hybrid DFT (HSE06) predicts that Ge$_{2}$BiSbTe$_{4}$Se (Cm, monoclinic) (remark: doubtful: it includes the strain energy of another functional's geometry) has a Ge$_{2}$BiSbTe$_{5}$–Ge$_{2}$BiSbSe$_{5}$ mixing energy (Cm endmembers as reference) of -0.659 meV/atom.
DFT (PBE) gives Ge$_{2}$BiSbTeSe$_{4}$ (Cm, monoclinic) (remark: doubtful: the cell and its end members may not have kept one structure) a Ge$_{2}$BiSbTe$_{5}$–Ge$_{2}$BiSbSe$_{5}$ mixing energy (Cm endmembers as reference) of 7.504 meV/atom.
DFT (PBEsol) predicts that Ge$_{2}$BiSbTe$_{2}$Se$_{3}$ (Cm, monoclinic) (remark: doubtful: the cell and its end members may not have kept one structure) has a Ge$_{2}$BiSbTe$_{5}$–Ge$_{2}$BiSbSe$_{5}$ mixing energy (Cm endmembers as reference) of 3.653 meV/atom.